[LDA] tetragonal CdAl2S4 (cadmium thioaluminate) (space group I-4), Mg_Al center (site 1 of 2), 1 in 10: substitution energy E_sub = 1.58 eV
[GGA-PBEsol] Ga3Al2As4Sb (space group R3m): elastic constant C44 = 33.67 GPa